At the DFT (PBEsol) level, a (001)-oriented surface of zeta-Fe2N-type CW2 (5.2 Å film) shows a mean nearest-neighbor separation of 2.050 Å, a vertical distance between the film's topmost and bottommost nuclei of 3.502 Å and a shortest interatomic contact of 2.049 Å.
According to DFT (PBEsol), a (100)-oriented surface of Hg2In (#139) (5.5 Å film) has a mean nearest-neighbor separation of 3.121 Å, a vertical distance between the film's topmost and bottommost nuclei of 4.013 Å and a shortest interatomic contact of 3.103 Å.
At the DFT (PBE) level, the (11-20) surface of kotulskite (PdTe) (P63/mmc) (4.2 Å film) shows a mean nearest-neighbor separation of 2.651 Å, a vertical distance between the film's topmost and bottommost nuclei of 2.565 Å and a shortest interatomic contact of 2.651 Å.
According to DFT (PBEsol), a (110)-oriented surface of δ′-NTi2 (7.3 Å film) has a mean nearest-neighbor separation of 1.986 Å, a vertical distance between the film's topmost and bottommost nuclei of 5.715 Å and a shortest interatomic contact of 1.914 Å.
At the DFT (PBEsol) level, a (110)-oriented surface of chalcopyrite AgGaS2 (#122) (8.0 Å film) shows a mean nearest-neighbor separation of 2.310 Å, a vertical distance between the film's topmost and bottommost nuclei of 7.039 Å and a shortest interatomic contact of 2.198 Å.
At the DFT (PBEsol) level, a (0001)-oriented film of Al3Ni2 (about 10 Å thick, with Pt for the outermost Al) shows a mean nearest-neighbor separation of 2.359 Å, a geometric thickness (center to center of the outermost atoms) of 8.355 Å and a first-neighbor distance from a substitutional site to the film's host atoms of 2.475 Å.
At the DFT (PBEsol) level, the (010) surface of In2Al2N3As (Cm) (8.8 Å film) shows a mean nearest-neighbor separation of 2.001 Å, a vertical distance between the film's topmost and bottommost nuclei of 8.504 Å and a shortest interatomic contact of 1.783 Å.
According to rev-vdW-DF2, a sheet of GeSb2SeTe3 (R3m) (2 layers) has a mean nearest-neighbor separation of 2.929 Å, a geometric thickness (center to center of the outermost atoms) of 24.45 Å and an average interlayer spacing of 13.65 Å.
At the DFT (PBE) level, the (11-20) surface of NiPd (R-3m) (8.1 Å film) shows a mean nearest-neighbor separation of 2.521 Å, a vertical distance between the film's topmost and bottommost nuclei of 6.818 Å and a shortest interatomic contact of 2.423 Å.
According to DFT (PBE), a (100)-oriented surface of MnP-type PW (#62) (5.8 Å film) has a mean nearest-neighbor separation of 2.442 Å, a vertical distance between the film's topmost and bottommost nuclei of 4.649 Å and a shortest interatomic contact of 2.387 Å.
At the PBE+D3(BJ) level, a freestanding sheet of AsBiSe2Te (#160) (2 layers) shows a mean nearest-neighbor separation of 2.803 Å, a geometric thickness (center to center of the outermost atoms) of 16.52 Å and an average interlayer spacing of 9.482 Å.
At the r2SCAN meta-GGA level, a (001)-oriented surface of cubic CNb (6.7 Å film) shows a mean nearest-neighbor separation of 2.166 Å, a vertical distance between the film's topmost and bottommost nuclei of 4.614 Å and a shortest interatomic contact of 2.085 Å.